| Crystal | Symmetry | Case | Method | Distance from the Mn atom to its nearest neighbour, S (charge 0) [Å] | Displacement of the Mn atom from the lattice site (charge 0) [Å] |
|---|---|---|---|---|---|
| Zn4SeS3 | #215 | Mn on the Zn site, an ordered alloy | HSE06 hybrid DFT | 2.40 | 0.04 |